First-principles data

When the Al2 As3 Ga1(010) surface (Pmn2$_1$) (thickness t = 12.1 Å) is calculated with DFT-HSE06, the computed min. direct gap is 2.117 eV.
We ran DFT-HSE06 on the chalcopyrite-ordered InGaAs$_2$(110) surface (thickness t = 10.4 Å) and found that its computed min. direct gap is 1.435 eV. As measured, bulk Ga0.5In0.5As (alloy, F-43m) has a band gap of 0.75 eV.
When a nanosheet of As1 O6 Sb1 U1 (Cm) (1 ML) is calculated with HISS, the computed min. direct gap is 4.603 eV.
When the hexagonal YH$_3$O$_3$(0001) surface (thickness t = 7.0 Å) is calculated with HSE12s, the computed min. direct gap is 5.824 eV.
When the K1 Sc1 Se1 Te1(11$\bar{2}$0) surface (R3m) (thickness t = 6.1 Å) is calculated with HLE17, the computed min. direct gap is 1.081 eV.
When a nanosheet of Cl1 I2 Sc1 (C2/m) (1 ML) is calculated with HSE06+D3, the computed min. direct gap is 3.478 eV.
When Ba1 F6 Si1 (Fm$\bar{3}$m) is calculated with r²SCAN+D4, the computed min. direct gap is 7.795 eV.
When the Al4 As4 Ga1 P1(100) surface (Imm2) (thickness t = 4.0 Å) is calculated with HLE17, the computed min. direct gap is 2.719 eV.